Calculated properties

Calculations on the etch step (*Ge)(*GeH)2GeH + H2O(g) → (*Ge)(*GeH)GeH(OH) + *GeH2 (H2O breaking the Ge-Ge chain bond) on hydrogen-terminated germanium (110) with one Ge-H bond per top-layer atom (1.36 nm² surface cell) with HSE06-D3(BJ)//r²SCAN+rVV10 with a ωB97M-V cluster correction (remark: r2SCAN+rVV10 missed its lab check on barriers) yield an energy barrier from the adsorbed reactants to the transition state of 2.00 eV, a saddle-point energy relative to the separated-reactant asymptote of 1.87 eV, a reverse activation energy of 0.95 eV and an overall energy barrier (largest rise from any state to a later one) of 2.00 eV.
With ωB97M-V//ωB97X-D3(BJ), we obtain for the GeH + F⁺ dissociation channel of isolated GeHF⁺ (remark: not checked against measurements) a fragmentation energy at 0 K of 12.97 eV.
With r²SCAN+rVV10, we obtain for wurtzite Al0.67Sc0.33N with Ga on 8.33% of the cation sites ((0001) film at +1% biaxial strain, one quasi-random Al28Sc16Ga4N48 cell, lowest unconstrained path found for polarization reversal in 48 formula units) a transition-state volume per cation of 23.37 Å3, an axial ratio c/a at the transition state of 1.504 and a theoretical Eg (at the transition state) of 3.14 eV.
Calculations on a Si atom (bonded to 2 H and N, and to Ni of the surface) of intact adsorbed trisilylamine on bare NiSi (010) substrate (Pnma axes, b < a, c) (surface coverage 0.89 nm⁻²) with r²SCAN+rVV10 (remark: the thin slab distorts; the surface is metastable, as it has a lower form; partly dissociated, with a bond stretched by over 18%; at best metastable, as a reacted form is lower) yield a bond length d(Si-H) of 1.49 angstrom, a bond length d(Si-N) of 1.90 angstrom, a Si–Ni bond length to the surface of 2.28 angstrom and a z coordinate relative to the highest non-hydrogen atom of the slab without adsorbate of 2.0 angstrom.
With DD-r²SCAN, we obtain for La on the Zr site in zircon-type ZrSiO₄ (ground-state structure at each charge state q) (remark: not checked against measurements) a lowest eigenvalue of the elastic dipole tensor in charge state -1, with the Fermi level at the VBM (positive for lattice expansion) of 25.8 eV, an elastic dipole P_mid (intermediate eigenvalue, positive for outward expansion of the crystal), charge -1, EF = VBM of 25.8 eV and a most positive principal value of the elastic dipole tensor for charge state -1, Fermi level pinned at the VBM (positive for an expansive defect) of 27.5 eV.
Calculations on the gas-phase dissociation SbH2(OEt)⁺ → SbH(OEt) + H⁺ with ωB97M-V//ωB97X-D3(BJ) (remark: not checked against measurements) yield a fragmentation energy at 0 K of 7.29 eV.
Calculations on gaseous Ni(allyl)⁺ (cation of: (allyl)nickel) with ωB97M-V//ωB97X-D3(BJ) yield a 2S+1 (ground state) of 1.
With RPBE ΔSCF on r²SCAN+rVV10 geometries, we obtain for a Cl atom (bonded to 3 Mo of the surface) of the adsorbed product of the step MoCl5 → MoCl4* + Cl* on bare Mo(110) surface (surface coverage 0.89 nm⁻²) (remark: its lab check passed, but had no case like this; the product may have lower forms) a Cl 2p3/2 core-electron binding energy (CEBE) from EF on a scale anchored to one measured line of 199.36 eV.
Calculations on the Ti vacancy on Si/Ti-terminated C49 TiSi2(130) (ideal cut, lowest-energy termination) with RPBE (remark: the same calculation in r2SCAN missed its lab check on pure metals' adatoms; its lowest form is Si vacancy plus Ti vacancy plus Si adatom; a lower path may exist; uses lower magnetic states in which it wasn't relaxed; this ideal face wouldn't be stable in equilibrium) yield a transition state energy ETS across [001] with the unreconstructed defect as the energy zero of 3.44 eV.
With LC-ωPBE-D3(BJ)/SMD//B3LYP-D4, we obtain for the F⁻-assisted reaction Si(OH)₃-OSi(OH)₃ + H2O (aq, Si-O cleavage, SiO₂ cluster model) (associative pathway, 3 additional explicit waters, etchant concentration 1 mol/L) (remark: this method missed its lab check; the change with temperature is unreliable) a log10 of the Eyring rate constant per bond (s⁻¹) at 80 °C and 1 M etchant of 1.7.
Calculations on Au₂Ca (Imma, No. 74) (structure optimized with r2SCAN, axes chosen so that c > b > a) with DFT (PBEsol) yield a ρ₀λ product along a (constant mean free path approximation) of 12.5 ×10⁻¹⁶ Ω m², a product of bulk resistivity and electron mean free path for current along b, with constant mean free path of 21.1 ×10⁻¹⁶ Ω m², a c-axis ρ₀λ figure of merit in the constant-mean-free-path approximation of 15.2 ×10⁻¹⁶ Ω m² and a ρλ (constant λ, from direction-averaged σ) of 15.5 ×10⁻¹⁶ Ω m².
Calculations on perovskite SrTiO3 ((110) film clamped to the lattice of SrRuO3, space group Cc) with DD-PBE0 on r²SCAN+rVV10 geometries (remark: not checked against measurements; its symmetry isn't settled) yield a theoretical Eg of 3.45 eV.